Simulation summary

Rb2TeS4 (C2/m) by r²SCAN+rVV10 => hole effective mass along c 0.61 m0, hole mass along the b-axis 1.0 m0, effective hole mass m_h along the reciprocal axis a* 6.8 m0
C₂₁H₁₈Si (P1̄) by r²SCAN+rVV10 => m_h* (19° from b) 3.7 m0, hole effective mass m_h* at 18° to the [011̄] axis 6.9 m0, m_h* (5° from a*) 30 m0
pentaborane (I4mm) by r²SCAN+rVV10 => in-plane (ab) hole effective mass 4.6 m0, hole effective mass along c 2.3 m0
Sr4MgV3O12 (I4/mmm) by r²SCAN+U => in-plane (ab) hole effective mass 7.7 m0
C6H3N5 (P21/c) by r²SCAN+rVV10 => hole mass along the b-axis 7.0 m0, hole effective mass m_h* at 9° to the [101] axis 7.0 m0, hole effective mass m_h* at 4° to the [101̄] axis 17 m0
monoclinic KDyW₂O₈ by r²SCAN => hole effective mass at 17 degrees from the crystallographic c direction 3.3 m0, m_h* (17° from a*) 4.7 m0, hole mass along the b-axis 30 m0
La4N2SeS2 (C2/m) by r²SCAN+rVV10 => m_h* (28° from a*) 0.37 m0, hole mass along the b-axis 2.1 m0, hole effective mass m_h* at 13° to the [101̄] axis 4.1 m0
Fr1 Sb1 Tl1 (C2/m) by r²SCAN+rVV10 => hole effective mass at 4 degrees from the crystallographic c direction 0.18 m0, m_h* (4° from a*) 1.1 m0, hole mass along the b-axis 3.0 m0
Mn1 Nb2 S6 (C2/m) by r²SCAN+rVV10 => hole mass along the b-axis 3.0 m0, effective hole mass along a direction tilted 20° from the normal to the a–b plane 4.3 m0, effective hole mass along a direction 20° from the a axis 10 m0
weberite-type Na₂MgScF₇ by r²SCAN => m_h* (∥ a) 12 m0, hole mass along the b-axis 15 m0, hole effective mass along c 27 m0
C₁₀H₈I₂N₂O₂Pb (C2/c) by r²SCAN+rVV10 => hole effective mass at 3 degrees from the crystallographic c direction 4.8 m0, hole mass along the b-axis 22 m0
As1 Mg1 O5 V1 (P2₁2₁2₁) by r²SCAN => m_h* (∥ a) 14 m0
Br4 Fe1 Tl1 (Pnna) by r²SCAN+U+rVV10 => hole effective mass along c 3.8 m0, m_h* (∥ a) 3.8 m0, hole mass along the b-axis 4.8 m0
Se4 Sr1 Y2 (Cmcm) by r²SCAN+rVV10 => hole effective mass along c 0.40 m0, hole mass along the b-axis 1.5 m0, m_h* (∥ a) 2.5 m0
C₂₈H₁₂F₄N₄O₂S₂ (P1̄) by r²SCAN+rVV10 => effective hole mass along a direction 6° from the a axis 2.2 m0, effective hole mass along a direction tilted 8° from the normal to the a–b plane 5.2 m0, hole effective mass at 14° from the normal to the ac plane 41 m0
As1 Br1 Hg2 (Pmma) by r²SCAN+rVV10 => hole mass along the b-axis 0.18 m0, hole effective mass along c 2.8 m0, m_h* (∥ a) 3.1 m0
Ni1 O9 P3 (P1̄) by r²SCAN+U => hole effective mass m_h* at 18° to the [111] axis 11 m0, hole effective mass m_h* at 22° to the [11̄1̄] axis 34 m0
Cu1 F6 H1 Pb1 (P1̄) by r²SCAN => hole effective mass m_h* at 19° to the [11̄1̄] axis 1.7 m0, hole effective mass m_h* at 20° to the [111] axis 2.6 m0, m_h* (23° from b) 11 m0
C₁₄H₁₁BrN₂O₄ (P1̄) by r²SCAN+rVV10 => effective hole mass along a direction 3° from the a axis 2.9 m0, hole effective mass at 10° from the normal to the ac plane 27 m0
Br2 F1 Ga1 Mn1 (P4/mmm) by r²SCAN+U => in-plane (ab) hole effective mass 0.63 m0, hole effective mass along c 0.53 m0
Tl2CdCl4 (Pbam) by r²SCAN+rVV10 => m_h* (∥ a) 1.0 m0, hole effective mass along c 1.1 m0, hole mass along the b-axis 11 m0
Pu1 Rb2 Sm1 Te4 (P2/m) by r²SCAN+rVV10 => effective hole mass along a direction 3° from the a axis 0.44 m0, hole mass along the b-axis 1.4 m0, effective hole mass along a direction tilted 3° from the normal to the a–b plane 6.5 m0
K3NbS4 (Pnma) by r²SCAN+rVV10 => hole mass along the b-axis 2.0 m0, m_h* (∥ a) 2.2 m0, hole effective mass along c 4.8 m0
Co1 K1 S3 Zr1 (P2₁/m) by r²SCAN => hole mass along the b-axis 2.0 m0, hole effective mass m_h* at 4° to the [101] axis 35 m0
CaPdAs (Pnma) by r²SCAN => m_h* (∥ a) 0.22 m0, hole effective mass along c 2.1 m0, hole mass along the b-axis 5.0 m0
Cu1 O16 S2 Sb6 (P1̄) by r²SCAN+rVV10 => m_h* (4° from a*) 2.5 m0, effective hole mass along a direction tilted 25° from the normal to the a–b plane 10 m0, m_h* (25° from b) 16 m0
As1 Co1 Mn1 O6 (C2/c) by r²SCAN+U => effective hole mass along a direction tilted 7° from the normal to the a–b plane 2.7 m0, hole mass along the b-axis 8.0 m0, effective hole mass along a direction 7° from the a axis 8.3 m0
Gd2USe5 (Pnma) by r²SCAN => hole mass along the b-axis 0.76 m0, hole effective mass along c 4.8 m0
KNpO4 (P21/c) by r²SCAN => hole mass along the b-axis 1.4 m0, hole effective mass along c 2.1 m0, effective hole mass m_h along the reciprocal axis a* 14 m0
YInSe2 (R-3m) by r²SCAN+rVV10 => in-plane (ab) hole effective mass 0.38 m0, hole effective mass along c 0.13 m0
Co1 Ge1 La2 O6 (P2₁/c) by r²SCAN+U => effective hole mass along a direction tilted 11° from the normal to the a–b plane 2.4 m0, hole mass along the b-axis 3.7 m0, effective hole mass along a direction 11° from the a axis 5.3 m0
Ce2 Cs2 Hf1 S6 (C2/m) by r²SCAN+rVV10 => hole mass along the b-axis 28 m0, m_h* (∥ a) 34 m0